Computed values

We ran r2SCAN on an extra In atom in hydrogenated amorphous silicon carbonitride (SiCN:H) with 21% H (charge +2, mean over cells' lowest sites) (remark: this method missed its lab check; the glass is a bond-switching model; the guest binds to a flaw of the glass in some cells; charge or spin leaves the guest in some cells) and found that its nearest-neighbour distance from In is 2.51 Å.